Computed values

MgVSi2O6 [C2/c], interstitial He by r²SCAN → binding energy of one added He atom -0.90 eV, volume that one added He atom takes up 4.9 Å³
tetragonal Lu3NiRh2 (103) [P4/mmm] by the study of adsorption in HSE06 (starting from r2SCAN's structures) → adsorption energy of O by HSE06 -2.03 eV, adsorption energy of N by HSE06 -1.74 eV, adsorption energy of N less that of O by HSE06 0.285 eV
monoclinic Ti2Cr2C3 [C2/m] by r²SCAN → volume 10.5 Å³ per atom
CsTeF5 [Pnma] by HSE → calculated band gap 6.44 eV
tetragonal Pd2Be [I4/mmm] by GGA-PBEsol → bulk modulus 195 GPa
tetragonal NiZr3N3 [P4/mmm] by r²SCAN → net magnetic moment 0.00 μB per atom
Ge2As2Se5 [P-3m1] by vdW-DF-cx → net magnetic moment 0.00 μB per atom
orthorhombic cadmium diphosphide by r²SCAN → net magnetic moment 0.00 μB per atom